Simulation summary

| Formula | Space group | Case | Theory | Remark | Result |
|---|---|---|---|---|---|
| BaMnIrAs2 | I-4m2 | (100) slab, 7.9 Å film | PBEsol | not the ground state; doubtful | spin polarisation near the Fermi level 5.70 % |
| MgGa2GeN4 | I-42m | S substituting for N, 12.5% S | HSE06 | - | theoretical gap between filled and empty levels 0.000 eV |